## FeB4 (Pnnm), Al substituting for B (6-fold site), 1 in 32
r2SCAN results
cell parameter a: 4.564 Å
b-axis lattice constant: 5.307 Å
c-axis lattice parameter: 3.035 Å
average distance from the dopant site to its nearest neighbor: 1.949 Å
atomic volume change ΔΩ/Ω$_{0}$: 3.512 %

## Ga$_{12}$Sc$_{3}$Zr (P4/mmm, No. 123), neutral gallium monovacancy (site 3 of 5), 32-atom cell
r2SCAN+rVV10 results
electronic density of states near the Fermi level (within about 0.4 eV): 0.334 states/eV per atom